compound; symmetry; system; functional; average outward breathing displacement of the defect's nearest neighbours [angstrom]; max. displacement of host atoms [angstrom]
tetragonal tungsten ruthenium silicide (WRu5Si4); P4/mmm; neutral antisite ruthenium on the tungsten sublattice, 40-atom host supercell; r²SCAN; -0.014; 0.033